Calculated properties

| Formula | Symmetry | Case | Method | Remark | Electronic density of states near the Fermi level (within about 0.4 eV) [states/eV per atom] |
|---|---|---|---|---|---|
| ZrPd3 | Pm-3m | neutral Pd vacancy, 32-atom cell | DFT (r2SCAN) | doubtful: the average over energy may be far from the value at the Fermi level itself, and can even change the other way | 0.497 |